Computed values

monoclinic Ga₂Te₂Se [Cc] by perturbation theory (r2SCAN) → ion-clamped dielectric constant passed to AMSET 8.4